Compound; Symmetry; System; Method; Remark; Result
niccolite (NiAs); -; (0001)-plane biaxial strain: +2%, cell clamped out of plane; revPBE; doubtful; mean Fermi velocity 4.811 10⁵ m/s
δ-TiH2; Fm-3m; +2% biaxial strain in the (001) plane; DFT-PBE; doubtful; mean Fermi velocity 2.113 10⁵ m/s
L12 Au3Pd; Pm-3m; -; DFT (LDA); -; mean Fermi velocity 9.431 10⁵ m/s
B2 IrAl; -; under an applied pressure of 10 GPa; DFT-PBEsol; -; "mean Fermi velocity 4.947 10⁵ m/s; shear modulus (Hill average) 118.7 GPa; Young's modulus (Hill average) 313.8 GPa; elastic constant C11 395.4 GPa; elastic constant C12 244.0 GPa; elastic constant C44 160.4 GPa"